Ag_i diffusion in ZrC (zirconium(IV) carbide) (#225) was studied in r²SCAN, where its Bader charge of Ag (at the transition state) equals -0.11 e, its magnetic moment of Ag (at the transition state) equals 0 μB, its relaxation volume (at the transition state) equals 26.3 Å³, its shortest Ag-C distance (at the transition state) equals 2.00 Å and its shortest Ag-Zr distance (at the transition state) equals 2.28 Å.
Within r²SCAN, Ag on Nb's site at the coherent twin boundary on (112) in Nb (Im-3m) (after sliding sideways from the ideal structure) is found to have a Bader charge of Ag (on the site nearest the fault plane) of -1.07 e, a distance from Ag to its nearest atom (on the site nearest the fault plane) of 2.863 Å, a Bader charge of Ag (far from the fault) of -1.10 e, a distance from Ag to its nearest atom (far from the fault) of 2.907 Å and a relaxation volume (far from the fault) of -1.2 Å³.